DFT results

compound; symmetry; system; theory; remark; defect formation energy [eV]
Cd2Zn4S5Se; Cm; neutral Zn vacancy (site 4 of 4), 36-atom cell, from the pure elements; HSE06; doubtful: it includes the strain energy of another functional's geometry; 4.7